First-principles data

Compound & System & Method & Remark & Result \\
\hline
a-In–Ga–Zn–O with cation ratio In:Ga:Zn = 2:1:1 & Ga atom (bonded to 4 O at 1.84 to 1.93 Å), quenched, defect-free, sample ID 6 & LAK on r2SCAN geometries & such values missed their lab check; a learned potential made the glass & NQCC C_Q for Ga-71 21.4 MHz \\
Ga$_{2}$O$_{3}$ in the amorphous state & Ga atom (bonded to 4 O; to 5 O without the defect; 3.86 Å from the defect) at interstitial H (charge -1; as H on metal; nearest metals Ga at 1.6 Å, Ga at 2.5 Å, Ga at 2.6 Å, Ga at 2.8 Å and Ga at 3.7 Å) & r2SCAN meta-GGA & such values missed their lab check; a learned potential made the glass; usually not the lowest form at this charge; includes a lasting rearrangement of the glass & NQCC C_Q for Ga-71 9.7 MHz; electric-field-gradient (EFG) asymmetry η 0.57 \\
amorphous Ga-Zn oxide (Ga:Zn = 1:2) & Ga atom (bonded to 5 O; 3.77 Å from the defect) at interstitial H (charge -1; as H on metal; nearest metals Zn at 1.6 Å, Zn at 1.7 Å, Zn at 2.9 Å, Ga at 3.0 Å and Zn at 3.2 Å) & HSE06 on r2SCAN geometries & such values missed their lab check; a learned potential made the glass; usually not the lowest form at this charge & NQCC C_Q for Ga-71 -13.9 MHz \\
amorphous InGaZnO4 of low density (5.24 g/cm³) & Ga atom (bonded to 4 O at 1.82 to 1.91 Å), defect-free, quenched sample 1 & r2SCAN with semicore states & such values missed their lab check; a learned potential made the glass & NQCC C_Q for Ga-71 22.6 MHz \\
a-In–Ga–Zn–O with cation ratio In:Ga:Zn = 5:1:6 & Ga atom (bonded to 5 O; 2.70 Å from the defect) at interstitial H (charge +1; as a hydroxyl; nearest metals Zn at 2.6 Å, Ga at 2.7 Å, Zn at 2.8 Å, Zn at 2.8 Å and In at 2.9 Å) & LAK on r2SCAN geometries & such values missed their lab check; a learned potential made the glass & NQCC C_Q for Ga-71 27.6 MHz \\
a-In–Ga–Zn–O with cation ratio In:Ga:Zn = 3:1:1 & Ga atom (bonded to 4 O; 3.45 Å from the defect) at interstitial H (charge +1; as a hydroxyl; nearest metals In at 2.4 Å, In at 2.5 Å, In at 2.6 Å, Ga at 3.1 Å and In at 3.1 Å) & r2SCAN meta-GGA & such values missed their lab check; a learned potential made the glass & NQCC C_Q for Ga-71 -13.0 MHz; electric-field-gradient (EFG) asymmetry η 0.55 \\
amorphous Ga-Zn oxide (Ga:Zn = 5:1) & Ga atom (bonded to 4 O; 3.83 Å from the defect) at an O vacancy holding one H (charge +1; as H on metal; the missing O was bonded to 2 Ga and 1 Zn; nearest metals Ga at 1.9 Å, Ga at 2.0 Å, Ga at 3.2 Å, Ga at 3.3 Å and Zn at 3.5 Å) & HSE06 on r2SCAN geometries & such values missed their lab check; a learned potential made the glass & NQCC C_Q for Ga-71 20.1 MHz \\
amorphous In-Ga-Zn oxide (In:Ga:Zn = 2:2:1) & Ga atom (bonded to 4 O; 3.22 Å from the defect) at interstitial H (charge +1; as a hydroxyl; nearest metals In at 2.6 Å, In at 2.8 Å, In at 2.9 Å, In at 3.0 Å and Ga at 3.1 Å) & HSE06 on r2SCAN geometries & such values missed their lab check; a learned potential made the glass & NQCC C_Q for Ga-71 -15.9 MHz \\
amorphous indium-gallium oxide (1:1 In:Ga) & Ga atom (with a share of the trapped electrons; neighbours O at 1.86, 1.90, 2.01 and 2.18 Å; nearest metal In at 2.65 Å; 1.58 Å from the defect) at an O vacancy (charge 0; the missing O was bonded to 1 In and 3 Ga; nearest metals In at 1.5 Å, Ga at 1.6 Å, Ga at 2.7 Å, Ga at 2.7 Å and Ga at 3.1 Å) & r2SCAN meta-GGA & such values missed their lab check; a learned potential made the glass; includes a lasting rearrangement of the glass; the sign means little, as η is near 1 & NQCC C_Q for Ga-71 -17.4 MHz; electric-field-gradient (EFG) asymmetry η 0.96 \\
a-In–Ga–Zn–O with cation ratio In:Ga:Zn = 1:3:2 & Ga atom (bonded to 4 O; 3.94 Å from the defect) at an O vacancy (charge +2; the missing O was bonded to 1 In, 1 Ga and 1 Zn; nearest metals Zn at 1.7 Å, Ga at 2.0 Å, In at 2.3 Å, Ga at 2.6 Å and Ga at 2.8 Å) & LAK on r2SCAN geometries & such values missed their lab check; a learned potential made the glass & NQCC C_Q for Ga-71 -14.9 MHz \\
a-In–Ga–Zn–O with cation ratio In:Ga:Zn = 1:2:1 & Ga atom (bonded to 5 O at 1.86 to 2.07 Å), quenched, defect-free, sample ID 4 & r2SCAN with semicore states & such values missed their lab check; a learned potential made the glass & NQCC C_Q for Ga-71 10.0 MHz \\
a-In–Ga–Zn–O with cation ratio In:Ga:Zn = 2:1:2 & Ga atom (bonded to 4 O; 3.69 Å from the defect) at an O vacancy holding two H (charge 0; as two H on metals; the missing O was bonded to 1 In, 1 Ga and 2 Zn; nearest metals Zn at 2.0 Å, Zn at 2.0 Å, Ga at 2.5 Å, In at 2.8 Å and Zn at 3.1 Å) & r2SCAN meta-GGA & such values missed their lab check; a learned potential made the glass; includes a lasting rearrangement of the glass & NQCC C_Q for Ga-71 -22.0 MHz; electric-field-gradient (EFG) asymmetry η 0.38 \\
amorphous indium-gallium oxide (3:1 In:Ga) & Ga atom (bonded to 5 O; 2.84 Å from the defect) at interstitial H (charge +1; as a hydroxyl; nearest metals In at 2.5 Å, In at 2.7 Å, In at 2.7 Å, Ga at 2.8 Å and Ga at 2.9 Å) & LAK on r2SCAN geometries & such values missed their lab check; a learned potential made the glass; includes a lasting rearrangement of the glass & NQCC C_Q for Ga-71 11.9 MHz \\
amorphous In-Ga oxide (In:Ga = 1:2) & Ga atom (bonded to 5 O; 3.48 Å from the defect) at an O vacancy holding one H (charge +1; as H on metal; the missing O was bonded to 1 In and 2 Ga; nearest metals Ga at 1.9 Å, Ga at 2.0 Å, In at 2.3 Å, In at 3.3 Å and Ga at 3.5 Å) & r2SCAN meta-GGA & such values missed their lab check; a learned potential made the glass; the sign means little, as η is near 1 & NQCC C_Q for Ga-71 8.9 MHz; electric-field-gradient (EFG) asymmetry η 0.99 \\
a-In–Ga–Zn–O with cation ratio In:Ga:Zn = 3:1:2 & Ga atom (bonded to 4 O; 3.64 Å from the defect) at an O vacancy (charge +2; the missing O was bonded to 2 In and 1 Zn; nearest metals Zn at 2.0 Å, In at 2.3 Å, In at 2.6 Å, Ga at 3.2 Å and Zn at 3.3 Å) & r2SCAN meta-GGA & such values missed their lab check; a learned potential made the glass & NQCC C_Q for Ga-71 -12.4 MHz; electric-field-gradient (EFG) asymmetry η 0.89 \\
a-In–Ga–Zn–O with cation ratio In:Ga:Zn = 4:1:1 & Ga atom (bonded to 5 O at 1.85 to 2.07 Å) (the higher in coupling of 2 such), quenched, defect-free, sample ID 2 & r2SCAN meta-GGA & such values missed their lab check; a learned potential made the glass & NQCC C_Q for Ga-71 -12.1 MHz; electric-field-gradient (EFG) asymmetry η 0.23 \\
amorphous Ga-Zn oxide (Ga:Zn = 2:1) & Ga atom (bonded to 5 O at 1.83 to 2.17 Å), defect-free, quenched sample 2 & LAK on r2SCAN geometries & such values missed their lab check; a learned potential made the glass & NQCC C_Q for Ga-71 -20.5 MHz \\
a-In–Ga–Zn–O with cation ratio In:Ga:Zn = 1:4:1 & Ga atom (with a share of the trapped electrons; neighbours O at 1.90, 1.90 and 1.91 Å; nearest metal Ga at 2.46 Å; 1.57 Å from the defect) at an O vacancy (charge 0; the missing O was bonded to 1 In and 2 Ga; nearest metals Ga at 1.3 Å, Ga at 1.6 Å, In at 2.2 Å, In at 3.4 Å and Ga at 3.4 Å) & LAK on r2SCAN geometries & such values missed their lab check; a learned potential made the glass; the sign means little, as η is near 1 & NQCC C_Q for Ga-71 19.7 MHz; electric-field-gradient (EFG) asymmetry η 0.92 \\
amorphous gallium-zinc oxide (1:5 Ga:Zn) & Ga atom (bonded to 4 O; 2.73 Å from the defect) at interstitial H (charge +1; as a hydroxyl; nearest metals Ga at 2.3 Å, Zn at 2.6 Å, Ga at 2.7 Å, Zn at 2.9 Å and Zn at 3.1 Å) & LAK on r2SCAN geometries & such values missed their lab check; a learned potential made the glass & NQCC C_Q for Ga-71 12.8 MHz \\
amorphous indium-gallium oxide (1:5 In:Ga) & Ga atom (bonded to 6 O; 2.95 Å from the defect) at an O vacancy holding two H (charge +2; as one H on metal and a hydroxyl; the missing O was bonded to 3 Ga; nearest metals Ga at 2.0 Å, Ga at 2.2 Å, Ga at 2.6 Å, Ga at 3.2 Å and Ga at 3.4 Å) & HSE06 on r2SCAN geometries & such values missed their lab check; a learned potential made the glass & NQCC C_Q for Ga-71 -7.1 MHz \\
a-In–Ga–Zn–O with cation ratio In:Ga:Zn = 3:2:1 & Ga atom (bonded to 5 O; 2.50 Å from the defect) at an O vacancy holding two H (charge +2; as one H on metal and a hydroxyl; the missing O was bonded to 2 In and 1 Zn; nearest metals In at 1.9 Å, Zn at 2.3 Å, In at 2.6 Å, Ga at 2.9 Å and Ga at 3.3 Å) & r2SCAN meta-GGA & such values missed their lab check; a learned potential made the glass & NQCC C_Q for Ga-71 17.7 MHz; electric-field-gradient (EFG) asymmetry η 0.16 \\
a-In–Ga–Zn–O with cation ratio In:Ga:Zn = 4:2:3 & Ga atom (bonded to 4 O; 3.65 Å from the defect) at an O vacancy (charge 0; the missing O was bonded to 3 In; nearest metals In at 1.5 Å, In at 2.1 Å, In at 2.5 Å, Zn at 2.8 Å and Zn at 3.3 Å) & LAK on r2SCAN geometries & such values missed their lab check; a learned potential made the glass & NQCC C_Q for Ga-71 16.4 MHz \\
amorphous gallium-zinc oxide (1:1 Ga:Zn) & Ga atom (bonded to 4 O; 3.88 Å from the defect) at an O vacancy (charge +2; the missing O was bonded to 1 Ga and 3 Zn; nearest metals Ga at 2.5 Å, Zn at 2.6 Å, Zn at 2.7 Å, Zn at 2.8 Å and Ga at 3.6 Å) & LAK on r2SCAN geometries & such values missed their lab check; a learned potential made the glass; includes a lasting rearrangement of the glass & NQCC C_Q for Ga-71 19.2 MHz \\
a-In–Ga–Zn–O with cation ratio In:Ga:Zn = 1:3:6 & Ga atom (bonded to 4 O; 3.93 Å from the defect) at an O vacancy (charge 0; the missing O was bonded to 2 In, 1 Ga and 1 Zn; nearest metals Zn at 1.8 Å, In at 1.8 Å, Ga at 2.3 Å, In at 2.6 Å and Zn at 3.3 Å) & HSE06 on r2SCAN geometries & such values missed their lab check; a learned potential made the glass; it may ionize in a larger cell & NQCC C_Q for Ga-71 18.7 MHz \\